DFT results

1. Co<sub>3</sub>La<sub>3</sub>Sb [P6<sub>3</sub>/m], Ge<sub>Sb</sub> center, 1 out of 4: r2SCAN mean distance from the doped site to its 9 nearest neighbours 3.395 Å, change in volume per atom -0.787 %
2. BiMo<sub>6</sub>Se<sub>8</sub> [R-3], Ti<sub>Mo</sub> center, 1 out of 12: r2SCAN mean distance from the doped site to its 9 nearest neighbours 2.749 Å
3. Cl<sub>2</sub>Cs [I4/mmm], Ba<sub>Cs</sub> center, 1 out of 10: HSE06 (remark: doubtful: the cell's symmetry or starting geometry may have kept it from a lower structure) mean distance from the doped site to its 9 nearest neighbours 3.516 Å
4. YCuIn [P31m], Au substituting for Cu (next to 3 In and 6 Y), 1 in 9: r2SCAN mean distance from the doped site to its 9 nearest neighbours 2.978 Å, change in volume per atom 0.974 %
5. Fe2P-type GePt<sub>2</sub> [P-62m], Mg<sub>Ge</sub> center (site 1 of 2), 16.7% Mg doping: PBEsol mean distance from the doped site to its 9 nearest neighbours 2.607 Å, change in volume per atom 0.573 %
6. Bi<sub>2</sub>O<sub>12</sub>S<sub>3</sub> [C2/c], As<sub>Bi</sub> center, 1 out of 4: r2SCAN (remark: doubtful: the result may have an error that comes from the set-up or the analysis) mean distance from the doped site to its 9 nearest neighbours 2.556 Å
7. Ruddlesden–Popper O<sub>10</sub>Sr<sub>4</sub>Ti<sub>3</sub>, Y<sub>Sr</sub> center (9-fold site), 12.5% Y doping: r2SCAN (remark: doubtful: the result may have an error that comes from the set-up or the analysis) mean distance from the doped site to its 9 nearest neighbours 2.578 Å
8. Cs<sub>3</sub>PoSe [P-6], Sb<sub>Po</sub> center (site 2 of 2), 1 out of 6: r2SCAN mean distance from the doped site to its 9 nearest neighbours 4.044 Å, change in volume per atom 0.147 %
9. NbP<sub>2</sub>Si<sub>2</sub>Ta [P4mm], C<sub>P</sub> center (next to 4 Nb, 4 P and 1 Ta), 1 out of 16: r2SCAN (remark: doubtful: the result may have an error that comes from the set-up or the analysis) mean distance from the doped site to its 9 nearest neighbours 2.742 Å
10. Al<sub>6</sub>FeGe<sub>2</sub> [P31m], Pb<sub>Ge</sub> center, 1 out of 12: r2SCAN (remark: doubtful: the cells may differ in a second way, such as a distortion that only some of them made, so their differences needn't come from the stated change) mean distance from the doped site to its 9 nearest neighbours 2.925 Å
11. KLi<sub>2</sub>NaS<sub>2</sub> [P4mm], Sr<sub>K</sub> center, 1 out of 4: r2SCAN (remark: doubtful) mean distance from the doped site to its 9 nearest neighbours 3.174 Å
12. β-KP2BiSe6, point defect Ge_Bi, 1 in 4: HSE06 (remark: doubtful: the result may have an error that comes from the set-up or the analysis) mean distance from the doped site to its 9 nearest neighbours 3.169 Å